First-principles data

Within DFT (r2SCAN), niobium phosphide (NbP) [I4₁md, #109] is found to have an ε_1 at 633 nm of 11 and an imaginary part of the dielectric function at 633 nm of 22.
YbRu₂Al₁₀ [Cmcm, #63] was studied in DFT (r2SCAN), where its ε_1 at 633 nm equals 12 and its imaginary part of the dielectric function at 633 nm equals 31.
Within DFT (r2SCAN), Co₄Pd₃ [I4/mmm, #139] is found to have an ε_1 at 633 nm of -20 and an imaginary part of the dielectric function at 633 nm of 21.
lanthanum diantimonide (LaSb₂) [Cmce, #64] was studied in r2SCAN+rVV10, where its ε_1 at 633 nm equals 3.0 and its imaginary part of the dielectric function at 633 nm equals 11.
Sr₄CaY₃Te₈ [R-3m, #166] was studied in r2SCAN+rVV10, where its ε_1 at 633 nm equals 3.3 and its imaginary part of the dielectric function at 633 nm equals 1.3.
HfTi2C3 [Immm] was studied in DFT (r2SCAN), where its ε_1 at 633 nm equals 5.7 and its imaginary part of the dielectric function at 633 nm equals 17.
Ag2Al [Pnma] was studied in DFT (r2SCAN), where its ε_1 at 633 nm equals -13 and its imaginary part of the dielectric function at 633 nm equals 16.
Within DFT (r2SCAN), YScMg₂Pd₄ [R-3m, #166] is found to have an ε_1 at 633 nm of -3.2 and an imaginary part of the dielectric function at 633 nm of 6.1.